amorphous TiSi2O6, reaction Ti-O + NH3 → Ti-NH2 + H-O of one molecule with one Ti-O bond, at one 1.93 Å bond picked as typical, with the attacked Ti bonded to 5 O, and the leaving O to 3 Ti at angles of 92° and 128° to the bond, with the molecule beside it, before it reacts; r2SCAN+rVV10 (remark: a learned potential made the glass; other bonds change too); Bader charge of the attacked Ti: 2.27 e; Bader charge of the leaving O: -1.18 e; Bader charge of the molecule's N: -1.27 e; Bader charge of the transferred H: 0.46 e
SrTiO$_{3}$ with an amorphous structure, reaction Ti-O + NH3 → Ti-NH2 + H-O of one molecule with one Ti-O bond, at one 1.92 Å bond picked as typical, with the attacked Ti bonded to 5 O, and the leaving O to 3 Ti and 2 Sr at angles of 84°, 92°, 102° and 114° to the bond, before the molecule comes; r2SCAN+rVV10 (remark: a learned potential made the glass); Bader charge of the attacked Ti: 2.20 e; Bader charge of the leaving O: -1.32 e